First-principles data

1. TiTa₂VC₃ (titanium tantalum vanadium carbide) [R3m, #160]: PBEsol+DMFT max. long-lived d moment (PM state) 0.348 μB, maximum short-time (τ = 0) d-shell moment 1.842 μB, m*/m_band 1.184
2. Sn₃SeTe₂ [C2/c, #15], biaxially strained by -1.6% in the (001) plane: SOGGA average volume per atom 28.5 A^3/atom